Calculated properties

r²SCAN+D3(BJ) run on CaInF6 (Fm-3m), (001) surface, 4.3 Å film finished: surface energy = 0.37 J/m2
r²SCAN run on Sn5S6 (C2/m), (010) surface plane, film 16.9 angstroms in thickness finished: ionization potential = 5.05 eV
r²SCAN-L run on Cs2HgF4 (I4/mmm), (001) surface plane, film 7.1 angstroms in thickness finished: electron affinity = 2.20 eV
r²SCAN+rVV10 run on GeS (Amm2), Sn substituting for Ge (4-fold site), 1 in 12 finished: substitution energy = -0.47 eV
GGA-PBEsol run on Ru3Co2 (P-3m1), (10-10) surface plane, film 6.8 angstroms in thickness finished: magnetic moment = 0.59 μB/atom
PBEsol+DMFT run on HNiOCl (P63mc), (11-20) surface plane, film 8.3 angstroms in thickness finished: largest lasting moment of a d shell in the paramagnet = 1.886 μB, largest instantaneous moment of a d shell = 1.916 μB
GGA-PBEsol run on CaYSe2F (P4/nmm) finished: formation energy = -2.47 eV/atom
GGA-PBEsol run on LaPdAgSn2 (P4/nmm), neutral Pd vacancy, 30-atom supercell, elemental reference states finished: formation energy = 1.38 eV
vdW-DF-cx run on VSnS4 (P21/c), (001) surface, 9.3 Å film finished: work function = 4.85 eV
PET-OMat-S (machine-learned potential) run on Bi2AsS (R-3m) finished: shear modulus (Hill average) = 15.09 GPa, Young's modulus (Hill average) = 41.67 GPa, elastic constant C11 = 78.71 GPa, elastic constant C12 = 31.66 GPa, elastic constant C13 = 61.27 GPa, elastic constant C33 = 98.55 GPa
r²SCAN+SOC run on Hf5Ta2C7 (P-1) finished: density of states within about 0.4 eV of the Fermi level = 0.192 states/eV per atom
HSE run on RuCoNi (I4mm), (100) surface, 10.2 Å film finished: density of states within about 0.2 eV of the Fermi level = 0.344 states/eV per atom, spin polarisation near the Fermi level = -31.67 %, largest spin moment on one atom = 2.325 μB
r²SCAN+SOC run on Ba2Pt5Ga4 (Fmmm), neutral Ba vacancy, cell size N_atoms = 33 finished: density of states within about 0.4 eV of the Fermi level = 0.348 states/eV per atom
LAK run on palmierite-type Ba3Nb2O8, Sn replacing Nb, 1-in-4 replacement finished: calculated widest gap near the Fermi level = 4.348 eV, calculated gap between filled and empty levels = 0.000 eV
GGA-PBEsol run on Hf2Ta2CN3 (P-3m1), vanadium replacing Ta, 1-in-8 replacement finished: substitution energy = 0.68 eV
GGA-PBEsol run on MgYAl (P-62m), (10-10) surface plane, film 19.0 angstroms in thickness finished: work function = 3.32 eV